Calculated properties

crystal	system	theory	remark	log₁₀(k/s⁻¹) for barrier crossing at 100 °C	log₁₀(k/s⁻¹) for barrier crossing at 200 °C	log₁₀(k/s⁻¹) for barrier crossing at 300 °C	log₁₀(k/s⁻¹) for barrier crossing at 400 °C
OH-terminated amorphous SiO2 (4.1 OH nm⁻²)	reaction O-H* + O-La(C5H5)2* → (O)2La(C5H5)* + CpH (later ligand exchange; following O-H* + LaCp3 → O-La(C5H5)2* + CpH; the grafted La is bonded to one O and two OH of the surface), simulation box cross-sectional area: 1.45 nm2	transition-state theory on r2SCAN+rVV10	this method missed its lab check on barriers; a higher saddle may lie on the way; one patch of a glass that a learned potential made	4.1	6.0	7.2	8.0